YCoAl₂ [Cmcm] was studied in r2SCAN, where its λ at the reflectance dip equals 530 nm and its dip reflectivity R_dip equals 51 %.
Y2RuCuC [P4/mmm] was studied in r2SCAN, where its unscreened intraband plasma energy equals 4.36 eV, its lowest of the three principal unscreened plasma energies equals 3.62 eV, its lowest plasmon excitation energy equals 7.91 eV, its fraction of incident sunlight absorbed by an opaque specimen equals 47 %, its light transmittance τv of a 10 nm layer equals 31 % and its width of the hyperbolic frequency range equals 0.00 eV.
Cr₄O₃F₉ [P1] was studied in r2SCAN+U shifted to the HSE06 gap, where its n(589 nm) at 45° from c equals 1.31, its n(589 nm) at 47° from c equals 1.93 and its RI at 589 nm (vibration direction 13° from a) equals 2.55.
Within r2SCAN, Sc₂TiAl₉ [P4/mmm] is found to have an average Bader volume per Sc atom of 11.4 Å^3, an average Bader volume per Ti atom of 12.3 Å^3 and an average Bader volume per Al atom of 18.1 Å^3.